Simulation summary

SrTiNiAs2 (I-4m2, #119), fixed SrVNiAs2 cell
functional: rMS-RPBEl
N(E) within ~0.2 eV of EF: 0.186 states/eV per atom